DFT results

compound & symmetry & functional & C$_{abs}$/V of a small sphere in water (400–700 nm) [μm²/μm³] & C$_{abs}$/V of a small sphere in water (700–1350 nm) [μm²/μm³] \\
\hline
Pd5In2Sb & I4/mmm & r2SCAN & 24 & 5.2 \\